{"compound": "La3Ag9Zn2", "space_group": "Immm, orthorhombic", "method": "r2SCAN", "Zn-site Vzz [×10²¹ V/m²]": 3.25, "zinc electric field gradient (EFG) asymmetry parameter": 0.46, "Zn quadrupolar coupling constant CQ (absolute value) [MHz]": 9.58, "Zn NQR frequency ν_NQR (highest line) [MHz]": 2.77}
{"compound": "ScMg6Ag", "space_group": "P4/mmm, tetragonal", "method": "r2SCAN", "scandium 3d density of states at the Fermi energy per eV per scandium atom": 1.51, "silver 4d density of states at the Fermi energy per eV per silver atom": 0.030}
{"compound": "Hf4Rh5Ir", "space_group": "C2/m, monoclinic", "method": "r2SCAN", "worst-axis resistivity scaling figure of merit ρ0 × λ [×10⁻¹⁶ Ω m²]": 27.0}
{"compound": "ZrSnS3", "space_group": "Pnma, orthorhombic", "method": "r²SCAN+rVV10", "mean Zr Bader volume [Å³]": 12.4, "mean Sn Bader volume [Å³]": 24.4, "mean S Bader volume [Å³]": 27.7}